DFT (LDA) gives In substituting for Si in CdSiAs2 (P-4m2) (1 in 8) (remark: doubtful: it includes the strain energy of another functional's geometry) a substitution energy of -0.50 eV. HSEsol gives the Al5Sc4Mg (1 0 1) surface (P4/mmm) (12.5 Å film) (remark: doubtful: it includes the strain energy of another functional's geometry) a surface energy γ of 1.53 J m⁻². DFT (LDA) gives the (110) surface of CaMgF4 (C2/c) (9.6 Å film) an electron affinity of 1.50 eV. DFT-r2SCAN gives Sn at the Cr position (Sn_Cr) (8-fold site) in VCr4Te8 (P-3m1) (1 in 8) a substitution energy of 0.95 eV.